First-principles data

Calculations on ZrPdCuIn [P42/mmc] with MACE-MPA-0 (machine-learned potential) yield an elastic constant C44 of 72.06 GPa, a Poisson's ratio (Hill average) of 0.332, a longitudinal speed of sound in a polycrystal of 4.582 km/s, a transverse speed of sound in a polycrystal of 2.298 km/s and an elastic Debye temperature of 295.1 K.